When rhombohedral cesium chloride Cs3Cl2 (R-3m, No. 166) is calculated with r2SCAN+rVV10, the formation energy from the elements is -1.81 eV/atom. We ran PBE on trigonal yttrium copper zinc phosphide YCuZnP2 (P3m1, No. 156) and found that its formation energy from the elements is -0.80 eV/atom. We ran HSE06 on chalcopyrite AgGaS2 and found that its calculated bandgap energy is 2.25 eV. In experiments on it, the band gap is 2.73 eV. When Na4PbS4 (P-421c) is calculated with r2SCAN, the formation energy from the elements is -1.01 eV/atom. We ran HSE06 on SnSiP2 (I-42d) and found that its formation energy from the elements is 0.07 eV/atom. When orthorhombic strontium cadmium selenide SrCdSe2 (Pnma, No. 62) (no spin) is calculated with r2SCAN+rVV10, the V/N is 27.2 Å^3/atom. When monoclinic thallium scandium zirconium sulfide TlScZrS6 (C2/c, No. 15) is calculated with r2SCAN+rVV10, the total magnetic moment per atom is 0.00 Bohr magnetons per atom. When orthorhombic cesium zinc palladium fluoride CsZnPdF5 (Imma, No. 74) is calculated with r2SCAN+rVV10, the volumetric mass density is 5.22 g/cm3, the E_hull (compound itself excluded from the hull) is 11 meV per atom and the cohesive energy per atom is 3.76 eV/atom. We ran r2SCAN+rVV10 on CsNaLa2O4 (P-1) and found that its volumetric mass density is 5.42 g/cm3, its E_hull (compound itself excluded from the hull) is 96 meV per atom and its cohesive energy per atom is 5.52 eV/atom. We ran r2SCAN on tetragonal lanthanum yttrium silicide LaYSi4 (I-4m2, No. 119) and found that its total magnetic moment per atom is 0.00 Bohr magnetons per atom. We ran r2SCAN+U on trigonal manganese niobium bromide MnNbBr6 (P-31m, No. 162) and found that its volumetric mass density is 4.05 g/cm3. When monoclinic lithium lanthanum molybdenum oxide LiLa2MoO6 (P2_1/c, No. 14) is calculated with r2SCAN+U, the spin polarisation of the current along its most favourable direction is 0.0 %, the largest altermagnetic band splitting is 0.00 eV, the average altermagnetic (AM) splitting of opposite-spin bands is 0.000 eV and the altermagnetic (AM) stabilisation energy ΔE = min(E_non-AM) − min(EAM) is -2.3 meV per magnetic atom. We ran r2SCAN on rhombohedral La3 Na2 P1 S4 (R-3m, No. 166) and found that its V/N is 26.6 Å^3/atom. We ran HSE06 on orthorhombic potassium palladium oxide KPdO (Cmme, No. 67) and found that its calculated bandgap energy is 0.00 eV. When rhombohedral Li-Cu-In-Sn compound Li3CuInSn2 (R3m, No. 160) is calculated with r2SCAN, the V/N is 19.8 Å^3/atom. We ran r2SCAN+U on orthorhombic cesium manganese vanadium fluoride Cs2MnVF6 (Pmma, No. 51) and found that its formation energy from the elements is -2.98 eV/atom. We ran r2SCAN+rVV10 on Ag3NbSe4 (I-42m) and found that its V/N is 26.2 Å^3/atom. We ran PBE on orthorhombic lithium osmium platinum boride Li2OsPtB2 (Fdd2, No. 43) and found that its formation energy from the elements is -0.38 eV/atom. When tetragonal rubidium gold iodide Rb4AuI3 (I4/mmm, No. 139) is calculated with HSE06, the calculated bandgap energy is 4.16 eV. When trigonal potassium copper selenide KCu3Se2 (P-3m1, No. 164) is calculated with DD-r2SCANH with spin-orbit coupling, the DD-r²SCANH direct–fundamental gap difference Eg,dir − Eg is 0.32 eV. We ran r2SCAN+rVV10 on trigonal calcium magnesium nitride Ca3Mg3N4 (P3m1, No. 156) and found that its formation energy from the elements is -0.97 eV/atom. When GdSeI (Pmmn) is calculated with r2SCAN+D3, the volumetric mass density is 5.56 g/cm3 and the E_hull (compound itself excluded from the hull) is 9 meV per atom. We ran r2SCAN+U on Sr3LaFe4O12 (R-3c) and found that its total magnetic moment per atom is 0.85 Bohr magnetons per atom. We ran r2SCAN+rVV10 on tetragonal radium bismuth iodide Ra2BiI (I4_1/amd, No. 141) and found that its V/N is 49.7 Å^3/atom.